DFT results

With SevenNet-0 (machine-learned potential), we obtain for tetragonal ordered Mg0.5Zn0.5O [No. 129] a formation energy of -2.04 eV/atom.

With HSE06, we obtain for the (100) surface of Ag3Br2Cl2 [P-1] (7.8 Å film) (remark: doubtful: it includes the strain energy of another functional's geometry) a surface energy of 0.13 J/m2.

Calculations on the Nb_V defect in a sheet of vanadium selenide VSe5 (1 of 6 replaced) with HISS yield a net spin moment of the cell of 4.036 μB and a largest spin moment on one atom of 1.622 μB.

Calculations on a neutral C interstitial in LaCoBC [P4/nmm] (32-atom cell, from the pure elements) with PBEsol yield a formation energy of -0.28 eV.